Computed values

Within HSE06 ΔSCF on r2SCAN geometries, a B substitutional on C complexed with a Cl substitutional on C (B_C–Cl_C) in 4H-CSi (#186) (4H polytype, charge -2, on the C site with 4 Si at 1.88 to 1.90 Å and the C site with 4 Si at 1.89 Å, atom: Cl with 4 Si at 2.17 to 2.62 Å, part of the defect) (remark: such values missed their lab check, which had only other elements) is found to have a core-level Cl 2p binding-energy shift (relative to Cl on C's site at charge +3) of -3.03 eV.